DFT results

According to HSE06 + SOC, hexagonal antiperovskite Ba$_{3}$SbN has a thermoelectric power of the undoped crystal parallel to the a axis at 900 K of -70 μV K⁻¹ and an intrinsic Seebeck coefficient along the c axis at 900 K of 388 μV K⁻¹.
At the r2SCAN + SOC level, Mg$_{6}$Ge$_{2}$Si [Immm] (remark: The undoped crystal's own electrons and holes change the coefficient by 10 μV/K or more up to 10¹⁹ per cm³ at 600 K and up to 10²⁰ at 900 K, and the second set's often at heavier doping and lower temperature too. Those values, of which some even have their sign reversed, hang on the gap, and on giving electrons and holes the same relaxation time. r2SCAN usually makes a gap too narrow. HSE06 gives these bands a gap of 0.47 eV) shows an intrinsic Seebeck coefficient along the c axis at 300 K of -163 μV K⁻¹, an intrinsic Seebeck coefficient along the c axis at 600 K of -66 μV K⁻¹ and an intrinsic Seebeck coefficient along the c axis at 900 K of -35 μV K⁻¹.
According to r2SCAN + SOC, Ba2MgBi2 [Ibam] (remark: The undoped crystal's own electrons and holes change the coefficient by 10 μV/K or more up to 10¹⁸ per cm³ at 600 K and up to 10¹⁹ at 900 K, and the second set's often at heavier doping and lower temperature too. Those values hang on the gap, and on giving electrons and holes the same relaxation time. r2SCAN usually makes a gap too narrow. HSE06 gives these bands a gap of 0.51 eV) has an intrinsic Seebeck coefficient along the c axis at 300 K of 4 μV K⁻¹, an intrinsic Seebeck coefficient along the c axis at 600 K of 69 μV K⁻¹ and an intrinsic Seebeck coefficient along the c axis at 900 K of 99 μV K⁻¹.
At the r2SCAN + SOC level, CuInHfS4 [Imma] (remark: The undoped crystal's own electrons and holes change the coefficient by 10 μV/K or more up to 10¹⁸ per cm³ at 600 K and up to 10¹⁹ at 900 K, and the second set's often at heavier doping and lower temperature too. Those values, of which some even have their sign reversed, hang on the gap, and on giving electrons and holes the same relaxation time. r2SCAN usually makes a gap too narrow. HSE06 gives these bands a gap of 1.29 eV) shows a thermoelectric power of the undoped crystal parallel to the a axis at 300 K of -238 μV K⁻¹, a thermoelectric power of the undoped crystal parallel to the a axis at 600 K of -171 μV K⁻¹, a thermoelectric power of the undoped crystal parallel to the a axis at 900 K of -155 μV K⁻¹, an intrinsic S$_{bb}$(300 K) of -669 μV K⁻¹, an intrinsic S$_{bb}$(600 K) of -297 μV K⁻¹ and an intrinsic S$_{bb}$(900 K) of -208 μV K⁻¹.
According to r2SCAN + SOC, LiBeSb [P6$_{3}$mc] (remark: The undoped crystal's own electrons and holes change the coefficient by 10 μV/K or more up to 10¹⁸ per cm³ at 900 K, and the second set's often at heavier doping and lower temperature too. Those values hang on the gap, and on giving electrons and holes the same relaxation time. r2SCAN usually makes a gap too narrow. HSE06 gives these bands a gap of 1.12 eV) has a thermoelectric power of the undoped crystal at 600 K of -19 μV K⁻¹ and a thermoelectric power of the undoped crystal at 900 K of -53 μV K⁻¹.
According to r2SCAN + SOC, MgMo$_{3}$S$_{4}$ [P-1] (remark: The undoped crystal's own electrons and holes change the coefficient by 10 μV/K or more up to 10¹⁸ per cm³ at 900 K, and the second set's often at heavier doping and lower temperature too. Those values hang on the gap, and on giving electrons and holes the same relaxation time. r2SCAN usually makes a gap too narrow. HSE06 gives these bands a gap of 1.89 eV) has a thermoelectric power of the undoped crystal at 900 K of -283 μV K⁻¹.
At the r2SCAN + SOC level, SrZnSn [P6$_{3}$/mmc] (remark: The undoped crystal's own electrons and holes change the coefficient by 10 μV/K or more up to 10²⁰ per cm³ at 300 K, up to 10²⁰ at 600 K and up to 10²⁰ at 900 K, and the second set's often at heavier doping and lower temperature too. Those values, of which some even have their sign reversed, hang on the overlap, and on giving electrons and holes the same relaxation time. r2SCAN can close a real gap. HSE06 gives these bands no gap) shows a thermoelectric power of the undoped crystal at 300 K of -21 μV K⁻¹, a thermoelectric power of the undoped crystal at 600 K of -22 μV K⁻¹ and a thermoelectric power of the undoped crystal at 900 K of -20 μV K⁻¹.
According to r2SCAN + SOC, CuHg$_{2}$InS$_{4}$ [Pmn2$_{1}$] (remark: The undoped crystal's own electrons and holes change the coefficient by 10 μV/K or more up to 10¹⁹ per cm³ at 300 K, up to 10²⁰ at 600 K and up to 10²⁰ at 900 K, and the second set's often at heavier doping and lower temperature too. Those values, of which some even have their sign reversed, hang on the gap, and on giving electrons and holes the same relaxation time. r2SCAN usually makes a gap too narrow. HSE06 gives these bands a gap of 0.73 eV) has an intrinsic Seebeck coefficient along the c axis at 300 K of -92 μV K⁻¹, an intrinsic Seebeck coefficient along the c axis at 600 K of -87 μV K⁻¹ and an intrinsic Seebeck coefficient along the c axis at 900 K of -86 μV K⁻¹.
According to HSE06 + SOC, ZnMoN$_{2}$ [P6$_{3}$/mmc] has a thermoelectric power of the undoped crystal at 600 K of -179 μV K⁻¹ and a thermoelectric power of the undoped crystal at 900 K of -134 μV K⁻¹.
At the r2SCAN + SOC level, BaCaSi [Pnma] (remark: The undoped crystal's own electrons and holes change the coefficient by 10 μV/K or more up to 10¹⁹ per cm³ at 600 K and up to 10²⁰ at 900 K, and the second set's often at heavier doping and lower temperature too. Those values, of which some even have their sign reversed, hang on the gap, and on giving electrons and holes the same relaxation time. r2SCAN usually makes a gap too narrow. HSE06 gives these bands a gap of 0.68 eV) shows a thermoelectric power of the undoped crystal at 300 K of -366 μV K⁻¹, a thermoelectric power of the undoped crystal at 600 K of -217 μV K⁻¹ and a thermoelectric power of the undoped crystal at 900 K of -176 μV K⁻¹.
According to r2SCAN + SOC, anti-CdI2-type tantalum hemicarbide (remark: The undoped crystal's own electrons and holes change the coefficient by 10 μV/K or more up to 10²¹ per cm³ at 300 K, up to 10²¹ at 600 K and up to 10²¹ at 900 K, and the second set's often at heavier doping and lower temperature too. Those values, of which some even have their sign reversed, hang on the overlap, and on giving electrons and holes the same relaxation time. r2SCAN can close a real gap. HSE06 gives these bands no gap) has a thermoelectric power of the undoped crystal at 300 K of -27 μV K⁻¹, a thermoelectric power of the undoped crystal at 600 K of -51 μV K⁻¹ and a thermoelectric power of the undoped crystal at 900 K of -67 μV K⁻¹.
At the hybrid DFT (HSE06) level, TbAuSn [P63mc] shows a thermoelectric power of the undoped crystal at 300 K of -14 μV K⁻¹, a thermoelectric power of the undoped crystal at 600 K of -20 μV K⁻¹ and a thermoelectric power of the undoped crystal at 900 K of -19 μV K⁻¹.